* hydroxylated monoclinic HfO2(-111), with 2.3 terminal OH and 2.3 bridging OH per nm², Ru atom (bonded to 8 C) of intact adsorbed RuCpEt(CO)2, coverage 0.76 per nm²: PBEsol ΔSCF on r²SCAN+rVV10 geometries (remark: its lab check passed, but had no case like this; its calibration, in a metal, may not carry over; less sure for a transition metal in a compound) E$_{B}$(Ru 3d5/2) (adsorbate-free surface E$_{vac}$ = 0, calibrated to one experimental line) 287.01 eV